Computed values

| crystal | space group | functional | ⟨q_Bader⟩(Gd) [e] | ⟨q_Bader⟩(Ga) [e] | ⟨q_Bader⟩(N) [e] |
|---|---|---|---|---|---|
| Gd3GaN | Pm-3m | DFT (r2SCAN) | 1.34 | -2.09 | -1.92 |